- amorphous SiOCN with 11% H (modelled as Si40O40N18C10H14), reaction Si-O + H2 → Si-H + H-O of one molecule with one Si-O bond, at one 1.68 Å bond picked for a low transition state, with the attacked Si bonded to 2 O, 1 N and 1 C, and the leaving O to 2 Si at an angle of 153° to the bond: rev-vdW-DF2 on r2SCAN+rVV10 geometries (remark: not checked against measurements; the glass is a bond-switching model) E(pre-reaction complex) − E(empty glass) − E(free molecule) -0.12 eV
- beta-Si3N4 (space group P63/m), Pb on Si's site, net spin 1 μB at charge -1 and 0 μB at charge -2: DFT-HSE06 (remark: one charge is never the lowest (negative U); it has rearranged away from the named sites; one vibration describes it poorly; such values missed their lab check) Huang–Rhys factor S for relaxation in charge state -1 from the geometry of charge state -2 45, effective mode energy in charge state -1, one-dimensional -1/-2 configuration coordinate 20 meV, Huang–Rhys factor S for relaxation in charge state -2 from the geometry of charge state -1 180, effective mode energy in charge state -2, one-dimensional -1/-2 configuration coordinate 15 meV
- subsurface Cl interstitial in Al3Sc(111) (Al/Sc termination), 1.1 Cl atoms/nm², lowest-energy site 2.15–4.3 Å below the surface: rev-vdW-DF2 (remark: a host atom moved far off its site) h_Cl above the clean-surface top atomic plane -3.65 Å, Cl–Al nearest-neighbour distance 2.29 Å, Cl–Sc nearest-neighbour distance 2.50 Å, Bader charge on Cl -1.28 e
- amorphous HfO2 with 6.7 OH per nm², surface Hf atom (bonded to 6 O, and to O of the adsorbate; 3.3 Å below the adsorbate-free surface's top heavy atom) beside intact adsorbed Si(OEt)4, coverage 0.84 per nm²: PBEsol ΔSCF on r2SCAN+rVV10 geometries (remark: its lab check passed, but had no case like this; one small patch, and a learned potential made the glass; its calibration, in a metal, may not carry over; a bond of the surface opens; less sure for a transition metal in a compound) Hf 4f7/2 core-electron binding energy (CEBE) from the adsorbate-free substrate's vacuum level on a scale anchored to one measured line 20.62 eV